Simulation summary

ligand substitution reaction [Au(H$_{2}$O)$_{4}$]³⁺ + NH$_{3}$ → [Au(NH$_{3}$)(H$_{2}$O)$_{3}$]³⁺ + H$_{2}$O in water / ωB97M-V/SMD//B3LYP-D4 with 12 explicit outer waters plus a DLPNO-CCSD(T) correction found without them (remark: the same calculation in ωB97M-V/SMD missed its lab check; the method's mean absolute error on like measurements is 2.3 log units) / log10 of the stability constant at 25 °C 16.1
a-InGaZnO (In:Ga:Zn = 5:1:3), In atom (bonded to 5 O; to 6 O without the defect; 2.68 Å from the defect) at an O vacancy (charge +2; the missing O was bonded to 2 In and 2 Zn; nearest metals In at 2.4 Å, Zn at 2.5 Å, Zn at 2.5 Å, In at 2.7 Å and Zn at 3.0 Å) / DFT (r2SCAN) (remark: not checked against measurements; a learned potential made the glass; without the cell's charged background, about 0.2 eV higher per unit of positive charge; with the core hole its sign may differ) / initial-state In 1s binding energy relative to the average for indium in the defect-free film 0.18 eV / initial-state chemical shift of the In 1s XPS binding energy from the same atom's defect-free value 0.08 eV
interstitial O$_{2}$ in amorphous InGaZnO_x (In:Ga:Zn = 10:1:1), mean over sites beside voids / DD-PBE0 (remark: a learned potential made the glass; not checked against measurements, and a related check on crystals missed) / effective U of the defect 0.14 eV
a single Ag adatom on Ir(111) / transition-state theory on r²SCAN+rVV10 (remark: this method missed its lab check on barriers) / hopping rate per path in the easiest direction at 25 °C 1.8e+10 s⁻¹ / hopping rate per path in the easiest direction at 100 °C 4.2e+10 s⁻¹
gaseous YCl2(SMe)⁻, doublet, anion of: dichloro(methanethiolato)yttrium / ωB97X-D3(BJ) / Y(center)–Cl(ligand) distance 2.508 Å / yttrium–sulfur distance 2.570 Å / bond angle ∠(Cl–Y–Cl) 115 ° / smallest ∠(Cl–Y–S) 110 ° / ∠(Cl–Y–S)_max 114 °
clean amorphous InGaZnO$_{4}$ surface, C atom (bonded to 2 F, and to O and Ga of the surface) of intact adsorbed CF2, coverage 0.86 per nm² / PBEsol ΔSCF on r²SCAN+rVV10 geometries (remark: not checked against measurements; one small patch, and a learned potential made the glass; at best metastable, as a reacted form is lower; a bond of the surface opens) / ΔE$_{B}$(C 1s) relative to C bound to 2 F in CF$_{2}$(g) -3.22 eV
W(110) (clean surface), Cl atom (bonded to 3 W of the surface; one of 2 alike) of reacted AlCl3 (split into AlCl (on W) and 2 × Cl (on W)), coverage 0.88 per nm² / RPBE ΔSCF on r²SCAN+rVV10 geometries (remark: its lab check passed, but had no case like this; other products may be lower) / Cl 2p3/2 BE (vs. E$_{F}$, one-point calibration to experiment) 199.66 eV
gaseous tetrakis(tert-butoxo)tin (Sn(OtBu)4), C atom (bonded to 3 H and C; one of 12 alike), isolated molecule / r²SCAN ΔSCF on r²SCAN+rVV10 geometries / C 1s CEBE (vs. vacuum, calibrated to one measured line) 290.06 eV / ΔE$_{B}$(C 1s) relative to C bound to 4 H in CH$_{4}$(g) -0.78 eV / ΔBE_initial(C 1s) vs. C bonded to 4 H in CH$_{4}$(g) 0.12 eV / final-state contribution to the C 1s core-level shift relative to C bonded to 4 H in gas-phase CH$_{4}$ -0.90 eV